DFT results

1. I1 O4 Rb1 (F-43m): RPBE theoretical smallest valence-to-conduction band gap at the same k-point 1.994 eV
2. cubic perovskite AgMgF3 (Pm-3m): GW (G0W0@PBE) theoretical smallest valence-to-conduction band gap at the same k-point 5.787 eV
3. rock-salt sodium fluoride (Fm-3m): SCAN theoretical smallest valence-to-conduction band gap at the same k-point 7.214 eV; vs measured: band gap = 11.0 eV
4. B6N5P (R3), -1.2% biaxial strain in the (0001) plane: GW (G0W0@PBEsol) theoretical smallest valence-to-conduction band gap at the same k-point 5.060 eV